Relaxed structures from a DFT study of Cu substituting for Ni at the Σ5 (210)[001] symmetric tilt grain boundary in CsCl-type NiAl

They can include metastable forms and reference structures, such as a clean host or a free molecule. Learned potentials proposed many of the starting structures, and made any amorphous part.

A slab (Al88CuNi87), relaxed in r2SCAN with the first 24 atoms held:
176
Lattice="5.7275 6.4036 0 -5.7275 6.4036 0 0 0 40.62" pbc="T T F"
Ni -2.148 4.039 18.481
Ni 0.717 4.04 18.481
Ni 3.581 4.039 18.481
Ni 0.717 10.443 18.481
Al -0.716 2.218 19.343
Al -3.579 8.622 19.343
Al -0.715 8.622 19.343
Al 2.149 8.622 19.343
Ni -5.011 6.712 19.749
Ni -2.147 6.712 19.749
Ni 0.717 6.712 19.749
Ni 3.58 6.712 19.749
Al -2.148 4.391 20.841
Al 0.717 4.391 20.841
Al 3.581 4.391 20.841
Al 0.717 10.795 20.841
Ni -3.579 6.17 21.699
Ni -0.716 6.17 21.699
Ni 2.149 6.17 21.699
Ni 5.013 6.17 21.699
Al 0.717 1.718 21.979
Al -2.147 8.121 21.979
Al 0.717 8.121 21.979
Al 3.58 8.121 21.979
Al -0.721 1.964 6.5
Al -3.585 8.367 6.5
Al -0.722 8.368 6.5
Al 2.143 8.368 6.5
Ni -5.017 6.615 7.21
Ni -2.153 6.615 7.21
Ni 0.711 6.616 7.21
Ni 3.575 6.616 7.21
Al -3.585 4.706 7.621
Al -0.721 4.707 7.621
Al 2.143 4.707 7.621
Al -0.721 11.11 7.621
Ni -2.153 2.814 8.291
Ni 0.711 2.814 8.292
Ni -2.154 9.217 8.292
Ni 0.71 9.217 8.291
Al -0.72 0.847 9.043
Al -3.584 7.25 9.043
Al -0.721 7.25 9.043
Al 2.143 7.25 9.043
Ni -2.152 5.289 9.627
Ni 0.712 5.289 9.628
Ni 3.576 5.289 9.628
Ni 0.712 11.693 9.628
Al -0.719 3.384 10.253
Al 2.144 3.384 10.253
Al -0.719 9.788 10.253
Al 2.144 9.788 10.253
Ni 0.713 1.474 10.949
Ni -2.151 7.877 10.948
Ni 0.712 7.877 10.948
Ni 3.576 7.877 10.948
Al -3.582 5.946 11.555
Al -0.719 5.946 11.555
Al 2.145 5.946 11.555
Al 5.009 5.946 11.555
Ni -2.15 4.028 12.176
Ni 0.714 4.028 12.177
Ni 3.578 4.028 12.177
Ni 0.714 10.431 12.176
Al -0.718 2.104 12.848
Al -3.582 8.508 12.848
Al -0.718 8.507 12.848
Al 2.146 8.507 12.848
Ni -5.013 6.573 13.493
Ni -2.149 6.573 13.493
Ni 0.715 6.573 13.493
Ni 3.579 6.573 13.493
Al -3.581 4.657 14.11
Al -0.717 4.657 14.11
Al 2.147 4.657 14.11
Al -0.717 11.061 14.11
Ni -2.148 2.728 14.76
Ni 0.716 2.728 14.76
Ni -2.148 9.132 14.76
Ni 0.716 9.132 14.76
Al -0.716 0.827 15.415
Al -3.58 7.231 15.415
Al -0.716 7.231 15.415
Al 2.148 7.231 15.415
Ni -2.148 5.318 16.038
Ni 0.716 5.318 16.038
Ni 3.58 5.318 16.038
Ni 0.716 11.722 16.038
Al -0.716 3.387 16.643
Al 2.148 3.387 16.643
Al -0.716 9.791 16.643
Al 2.148 9.791 16.643
Ni 0.716 1.501 17.354
Ni -2.147 7.905 17.354
Ni 0.716 7.905 17.354
Ni 3.58 7.905 17.354
Al -3.579 5.962 17.973
Al -0.715 5.962 17.974
Al 2.148 5.962 17.973
Al 5.012 5.962 17.974
Ni -0.715 3.609 22.73
Ni 2.149 3.609 22.731
Ni -0.715 10.013 22.73
Ni 2.149 10.013 22.731
Al -2.147 5.535 23.484
Al 0.716 5.535 23.484
Al 3.58 5.535 23.484
Al 0.717 11.939 23.484
Ni -0.715 1.115 24.014
Ni -3.578 7.519 24.011
Ni -0.716 7.519 24.011
Ni 2.147 7.519 24.011
Al -2.148 2.99 24.673
Al 0.717 2.99 24.673
Al -2.147 9.394 24.675
Al 0.716 9.394 24.675
Ni -3.578 4.889 25.365
Ni -0.716 4.888 25.364
Ni 2.146 4.889 25.364
Ni -0.716 11.293 25.363
Al -5.011 6.832 25.957
Al -2.146 6.833 25.958
Al 0.713 6.833 25.958
Al 3.578 6.832 25.957
Ni -0.716 2.333 26.587
Ni -3.581 8.738 26.588
Ni -0.716 8.742 26.596
Ni 2.149 8.738 26.588
Al -2.148 4.257 27.27
Al 0.715 4.257 27.27
Al 3.577 4.259 27.268
Al 0.717 10.662 27.268
Ni -3.578 6.196 27.887
Ni -0.717 6.194 27.891
Ni 2.144 6.196 27.887
Ni 5.011 6.197 27.887
Al 0.714 1.71 28.525
Al -2.149 8.113 28.523
Al 0.714 8.113 28.523
Al 3.579 8.113 28.525
Ni -0.717 3.62 29.191
Ni 2.145 3.62 29.192
Ni -0.718 10.023 29.186
Ni 2.148 10.024 29.192
Al -2.149 5.547 29.81
Al 0.713 5.547 29.81
Al 3.575 5.549 29.798
Al 0.717 11.953 29.799
Ni -0.718 1.059 30.447
Ni -3.576 7.466 30.434
Ni -0.718 7.465 30.445
Ni 2.14 7.467 30.433
Al -2.151 2.992 31.121
Al 0.714 2.991 31.122
Al -2.151 9.39 31.121
Al 0.713 9.391 31.121
Ni -3.593 4.917 31.707
Ni -0.719 4.916 31.712
Ni 2.155 4.917 31.706
Ni -0.72 11.312 31.673
Al -5.012 6.872 32.371
Al -2.153 6.878 32.386
Al 0.717 6.878 32.386
Al 3.574 6.872 32.37
Ni -0.719 2.388 32.993
Ni -3.59 8.791 32.993
Ni -0.719 8.805 33.001
Ni 2.153 8.791 32.993
Al -2.155 4.284 33.717
Al 0.718 4.284 33.716
Al 3.573 4.272 33.716
Al 0.717 10.676 33.716
Ni -3.599 6.192 34.128
Ni -0.719 6.192 34.126
Ni 2.162 6.193 34.129
Cu 5.005 6.288 34.259

A slab (Al88CuNi87), relaxed in r2SCAN with the first 24 atoms held:
176
Lattice="5.7275 6.4036 0 -5.7275 6.4036 0 0 0 40.62" pbc="T T F"
Ni -2.148 4.039 18.481
Ni 0.717 4.04 18.481
Ni 3.581 4.039 18.481
Ni 0.717 10.443 18.481
Al -0.716 2.218 19.343
Al -3.579 8.622 19.343
Al -0.715 8.622 19.343
Al 2.149 8.622 19.343
Ni -5.011 6.712 19.749
Ni -2.147 6.712 19.749
Ni 0.717 6.712 19.749
Ni 3.58 6.712 19.749
Al -2.148 4.391 20.841
Al 0.717 4.391 20.841
Al 3.581 4.391 20.841
Al 0.717 10.795 20.841
Ni -3.579 6.17 21.699
Ni -0.716 6.17 21.699
Ni 2.149 6.17 21.699
Ni 5.013 6.17 21.699
Al 0.717 1.718 21.979
Al -2.147 8.121 21.979
Al 0.717 8.121 21.979
Al 3.58 8.121 21.979
Al -0.721 1.966 6.499
Al -3.585 8.369 6.499
Al -0.721 8.369 6.499
Al 2.143 8.369 6.499
Ni -5.017 6.617 7.209
Ni -2.153 6.617 7.209
Ni 0.711 6.617 7.209
Ni 3.575 6.617 7.209
Al -3.585 4.708 7.62
Al -0.721 4.708 7.62
Al 2.142 4.708 7.62
Al -0.721 11.112 7.62
Ni -2.153 2.815 8.291
Ni 0.71 2.815 8.291
Ni -2.154 9.219 8.291
Ni 0.71 9.219 8.291
Al -0.72 0.848 9.042
Al -3.584 7.252 9.042
Al -0.721 7.252 9.042
Al 2.143 7.252 9.042
Ni -2.152 5.291 9.627
Ni 0.712 5.291 9.627
Ni 3.576 5.291 9.627
Ni 0.712 11.694 9.627
Al -0.719 3.386 10.252
Al 2.144 3.386 10.253
Al -0.719 9.789 10.252
Al 2.144 9.789 10.252
Ni 0.712 1.475 10.948
Ni -2.151 7.879 10.948
Ni 0.712 7.879 10.948
Ni 3.576 7.879 10.948
Al -3.582 5.947 11.554
Al -0.719 5.947 11.554
Al 2.145 5.947 11.554
Al 5.009 5.947 11.554
Ni -2.15 4.029 12.176
Ni 0.714 4.029 12.176
Ni 3.578 4.029 12.176
Ni 0.714 10.433 12.176
Al -0.718 2.105 12.847
Al -3.582 8.509 12.847
Al -0.718 8.509 12.847
Al 2.146 8.509 12.847
Ni -5.013 6.574 13.492
Ni -2.149 6.574 13.492
Ni 0.715 6.574 13.492
Ni 3.579 6.574 13.492
Al -3.581 4.658 14.109
Al -0.717 4.658 14.109
Al 2.147 4.658 14.109
Al -0.717 11.062 14.109
Ni -2.148 2.729 14.76
Ni 0.715 2.729 14.76
Ni -2.148 9.133 14.76
Ni 0.716 9.133 14.76
Al -0.716 0.828 15.414
Al -3.58 7.232 15.414
Al -0.716 7.232 15.414
Al 2.148 7.231 15.414
Ni -2.148 5.319 16.038
Ni 0.716 5.319 16.038
Ni 3.58 5.319 16.038
Ni 0.716 11.722 16.038
Al -0.716 3.388 16.643
Al 2.148 3.388 16.643
Al -0.716 9.791 16.643
Al 2.148 9.791 16.643
Ni 0.716 1.502 17.354
Ni -2.148 7.905 17.354
Ni 0.716 7.905 17.354
Ni 3.58 7.905 17.354
Al -3.579 5.962 17.973
Al -0.715 5.962 17.974
Al 2.148 5.962 17.973
Al 5.012 5.962 17.974
Ni -0.715 3.61 22.731
Ni 2.149 3.61 22.73
Ni -0.714 10.013 22.73
Ni 2.149 10.013 22.73
Al -2.147 5.535 23.485
Al 0.717 5.535 23.484
Al 3.581 5.535 23.484
Al 0.717 11.939 23.484
Ni -0.716 1.115 24.011
Ni -3.58 7.519 24.012
Ni -0.716 7.519 24.011
Ni 2.148 7.519 24.012
Al -2.147 2.991 24.674
Al 0.716 2.991 24.674
Al -2.147 9.394 24.672
Al 0.716 9.394 24.672
Ni -3.581 4.888 25.366
Ni -0.716 4.89 25.368
Ni 2.149 4.888 25.365
Ni -0.716 11.292 25.365
Al -5.012 6.833 25.957
Al -2.149 6.832 25.957
Al 0.716 6.833 25.956
Al 3.579 6.832 25.957
Ni -0.716 2.334 26.589
Ni -3.58 8.74 26.586
Ni -0.717 8.74 26.585
Ni 2.147 8.739 26.586
Al -2.15 4.256 27.271
Al 0.716 4.256 27.27
Al 3.581 4.258 27.272
Al 0.712 10.661 27.272
Ni -3.581 6.195 27.887
Ni -0.717 6.19 27.886
Ni 2.147 6.195 27.887
Ni 5.01 6.197 27.889
Al 0.717 1.712 28.523
Al -2.149 8.115 28.518
Al 0.714 8.115 28.518
Al 3.576 8.116 28.523
Ni -0.717 3.617 29.197
Ni 2.151 3.621 29.191
Ni -0.718 10.025 29.203
Ni 2.141 10.025 29.191
Al -2.153 5.544 29.803
Al 0.717 5.545 29.803
Al 3.58 5.558 29.806
Al 0.712 11.961 29.806
Ni -0.718 1.081 30.437
Ni -3.576 7.476 30.437
Ni -0.718 7.465 30.418
Ni 2.139 7.476 30.437
Al -2.159 2.99 31.13
Al 0.722 2.99 31.13
Al -2.138 9.391 31.131
Al 0.701 9.392 31.132
Ni -3.603 4.905 31.699
Ni -0.719 4.905 31.702
Ni 2.165 4.905 31.699
Ni -0.719 11.336 31.703
Al -2.155 6.846 32.344
Al 0.718 6.846 32.345
Al -5.008 6.888 32.382
Al 3.57 6.888 32.383
Ni -0.719 2.395 33.003
Ni -3.552 8.797 33.009
Ni 2.115 8.797 33.01
Cu -0.719 8.73 33.221
Al -2.157 4.28 33.715
Al 0.719 4.279 33.715
Al 3.549 4.344 33.73
Al 0.741 10.748 33.73
Ni -3.542 6.235 34.127
Ni -0.719 6.193 34.111
Ni 2.104 6.234 34.127
Ni 5.008 6.223 34.125

A slab (Al88CuNi87), relaxed in r2SCAN with the first 24 atoms held:
176
Lattice="5.7275 6.4036 0 -5.7275 6.4036 0 0 0 40.62" pbc="T T F"
Ni -2.148 4.039 18.481
Ni 0.717 4.04 18.481
Ni 3.581 4.039 18.481
Ni 0.717 10.443 18.481
Al -0.716 2.218 19.343
Al -3.579 8.622 19.343
Al -0.715 8.622 19.343
Al 2.149 8.622 19.343
Ni -5.011 6.712 19.749
Ni -2.147 6.712 19.749
Ni 0.717 6.712 19.749
Ni 3.58 6.712 19.749
Al -2.148 4.391 20.841
Al 0.717 4.391 20.841
Al 3.581 4.391 20.841
Al 0.717 10.795 20.841
Ni -3.579 6.17 21.699
Ni -0.716 6.17 21.699
Ni 2.149 6.17 21.699
Ni 5.013 6.17 21.699
Al 0.717 1.718 21.979
Al -2.147 8.121 21.979
Al 0.717 8.121 21.979
Al 3.58 8.121 21.979
Al -0.702 1.974 6.5
Al -3.582 8.436 6.464
Al -0.725 8.436 6.464
Al 2.123 8.377 6.501
Cu -2.154 6.552 7.03
Ni -4.985 6.631 7.193
Ni 0.678 6.632 7.192
Ni 3.575 6.641 7.207
Al 2.143 4.734 7.623
Al -0.723 11.138 7.624
Al -3.62 4.675 7.651
Al -0.687 4.675 7.652
Ni -2.153 2.814 8.277
Ni 0.752 2.801 8.303
Ni -2.154 9.236 8.3
Ni 0.668 9.204 8.302
Al -0.709 0.853 9.034
Al -3.574 7.249 9.029
Al -0.732 7.249 9.029
Al 2.131 7.257 9.034
Ni -2.152 5.284 9.64
Ni 0.709 5.298 9.632
Ni 3.576 5.315 9.631
Ni 0.714 11.702 9.632
Al -0.716 3.384 10.25
Al 2.14 9.787 10.25
Al 2.15 3.395 10.259
Al -0.726 9.799 10.259
Ni 0.718 1.48 10.945
Ni -2.151 7.873 10.938
Ni 0.707 7.883 10.945
Ni 3.576 7.879 10.941
Al -3.582 5.947 11.554
Al -0.719 5.946 11.554
Al 2.143 5.953 11.555
Al 5.011 5.953 11.555
Ni -2.15 4.021 12.179
Ni 0.714 4.032 12.178
Ni 3.577 4.036 12.181
Ni 0.714 10.435 12.178
Al -0.716 2.105 12.844
Al -3.579 8.512 12.845
Al -0.721 8.512 12.845
Al 2.143 8.509 12.844
Ni -5.011 6.579 13.49
Ni -2.149 6.579 13.486
Ni 0.713 6.579 13.491
Ni 3.579 6.577 13.492
Al -3.581 4.661 14.11
Al -0.717 4.661 14.11
Al 2.145 4.662 14.11
Al -0.716 11.066 14.11
Ni -2.148 2.733 14.75
Ni 0.717 2.731 14.758
Ni -2.148 9.136 14.76
Ni 0.714 9.134 14.757
Al -0.716 0.831 15.414
Al -3.579 7.233 15.413
Al -0.717 7.233 15.413
Al 2.147 7.234 15.414
Ni -2.148 5.32 16.039
Ni 0.715 5.32 16.038
Ni 3.58 5.32 16.038
Ni 0.717 11.724 16.038
Al -0.717 3.389 16.641
Al 2.147 3.389 16.643
Al -0.715 9.793 16.643
Al 2.149 9.792 16.641
Ni 0.716 1.503 17.354
Ni -2.147 7.906 17.353
Ni 0.716 7.906 17.354
Ni 3.58 7.906 17.353
Al -3.579 5.963 17.973
Al -0.716 5.963 17.973
Al 2.148 5.963 17.973
Al 5.012 5.963 17.973
Ni -0.715 3.609 22.73
Ni 2.149 3.609 22.73
Ni -0.714 10.013 22.73
Ni 2.149 10.013 22.731
Al -2.147 5.535 23.484
Al 0.717 5.535 23.484
Al 3.581 5.535 23.484
Al 0.717 11.939 23.484
Ni -0.716 1.115 24.012
Ni -3.579 7.519 24.012
Ni -0.716 7.519 24.012
Ni 2.148 7.519 24.012
Al -2.147 2.99 24.673
Al 0.716 2.99 24.673
Al -2.147 9.394 24.673
Al 0.716 9.394 24.673
Ni -3.58 4.889 25.365
Ni -0.716 4.889 25.365
Ni 2.148 4.889 25.365
Ni -0.716 11.292 25.365
Al -5.012 6.832 25.958
Al -2.148 6.832 25.958
Al 0.715 6.832 25.958
Al 3.579 6.832 25.958
Ni -0.716 2.334 26.587
Ni -3.58 8.738 26.587
Ni -0.716 8.738 26.587
Ni 2.147 8.738 26.587
Al -2.149 4.257 27.27
Al 0.715 4.257 27.27
Al 3.579 4.257 27.27
Al 0.715 10.661 27.27
Ni -3.581 6.195 27.889
Ni -0.717 6.195 27.889
Ni 2.147 6.195 27.889
Ni 5.01 6.195 27.889
Al 0.715 1.71 28.522
Al -2.149 8.114 28.522
Al 0.715 8.114 28.522
Al 3.579 8.114 28.522
Ni -0.718 3.621 29.192
Ni 2.146 3.621 29.192
Ni -0.718 10.024 29.192
Ni 2.146 10.024 29.192
Al -2.15 5.548 29.806
Al 0.714 5.548 29.806
Al 3.578 5.548 29.807
Al 0.714 11.952 29.806
Ni -0.718 1.063 30.436
Ni -3.582 7.466 30.436
Ni -0.718 7.466 30.436
Ni 2.146 7.466 30.436
Al -2.15 2.989 31.122
Al 0.713 2.989 31.122
Al -2.15 9.393 31.122
Al 0.713 9.393 31.122
Ni -3.583 4.916 31.705
Ni -0.719 4.916 31.705
Ni 2.145 4.916 31.705
Ni -0.719 11.319 31.705
Al -5.014 6.878 32.378
Al -2.151 6.877 32.378
Al 0.713 6.877 32.378
Al 3.577 6.877 32.378
Ni -0.719 2.39 32.996
Ni -3.582 8.793 32.996
Ni -0.718 8.793 32.996
Ni 2.145 8.793 32.996
Al -2.15 4.277 33.718
Al 0.713 4.277 33.718
Al 3.577 4.277 33.718
Al 0.713 10.68 33.718
Ni -3.582 6.189 34.121
Ni -0.719 6.189 34.121
Ni 2.145 6.189 34.121
Ni 5.009 6.189 34.121
